Compound; Space group; Case; Method; Band gap in RPBE [eV]; expt.
GeB₄O₈; C2/c; compare: mixture; RPBE; 5.05; -
CrB-type YSi; -; compare: elements; RPBE; 0.00; band gap 0 eV (metallic, no gap)
Hg₄SeS₃; Pm; compare: mixture; RPBE; 2.17; -
CsOH·2H₂O; P4mm; compare: structure; RPBE; 4.07; -
TcVB₂; I4₁md; compare: mixture; RPBE; 0.00; -
LiNiPO₄·3H₂O; P3; compare: mixture; RPBE; 1.72; -
InHf2NbO8; P1; compare: mixture; RPBE; 2.99; -
AlNi; P2₁3; compare: structure; RPBE; 0.00; AlNi (CsCl structure, Pm-3m): band gap 0 eV (metallic, no gap)
SrBaS₂; R-3m; compare: mixture; RPBE; 2.51; -
WB₃P₅; P6₃mc; compare: mixture; RPBE; 0.65; -
Al₂CuMg; Cmcm; compare: elements; RPBE; 0.00; -
Lu₆Sr₄O₁₃; P2₁/m; compare: mixture; RPBE; 3.57; -
NbAl₂LaBa₂O₉; P-3m1; compare: mixture; RPBE; 2.94; -
AuYSi; P6₃/mmc; compare: elements; RPBE; 0.00; -
AlAuLa; Imm2; compare: elements; RPBE; 0.00; -
NiFeSi; P6₃/mmc; compare: mixture; RPBE; 0.00; -
In₂Ni₇Si₈O₂₆; P1; compare: mixture; RPBE; 1.00; -
BeB₂C₂; Pmmn; compare: mixture; RPBE; 0.30; -
Fe₃CuO₆; R3; compare: mixture; RPBE; 0.00; -
CuLuTe₂; P3m1; compare: mixture; RPBE; 0.78; -